First-principles data

r2SCAN gives Ba₂NiRhGa₆ [#166] a shear modulus of 37.7 GPa, a Young's modulus of 96.7 GPa, a Poisson ratio of 0.28, a density of 6.62 g/cm³, a hydrostatic bulk modulus of 74.3 GPa and a universal anisotropy index of 1.2. r2SCAN predicts that YPtZn₂Al [#44] has a bulk modulus of 102 GPa. r2SCAN gives CaGeSiO₅ [#15] a mean Bader charge (Ca) of 1.63 e, a mean Bader charge (Ge) of 2.62 e, a mean Bader charge (Si) of 3.31 e and a mean Bader charge (O) of -1.51 e. r2SCAN predicts that MnFeRu₂ [#123] has an energy of formation of 0.0 eV per atom. r²SCAN+U shifted to the HSE06 gap gives La₃MnGa₅O₁₄ [#150] a refractive index at 589 nm (across c) of 1.98 and a refractive index at 589 nm (along c) of 2.03. r²SCAN+rVV10 predicts that K₂Cd₂SnTe₄ [#12] has an electron density of states mass of 0.64 m_e, an effective density of conduction states at 300 K of 1.3e+19 per cm³, a distance to the next conduction band of 0.02 eV, a hole mass of 0.59 m_e, a hole density of states mass of 2.5 m_e and an effective density of valence states at 300 K of 1e+20 per cm³. r²SCAN+rVV10 predicts that Ag₂CdGeTe₃Se [#8] has an energy of formation of -0.2 eV per atom. r²SCAN+rVV10 predicts that C₁₀H₂₀O₂Si [#2] has a bulk over shear modulus of 1.79, a longitudinal sound speed of 4.21 km/s, a transverse sound speed of 2.38 km/s, a mean sound speed of 2.65 km/s, a Debye temperature of 398 K and a minimum lattice thermal conductivity of 1.3 W/(m K).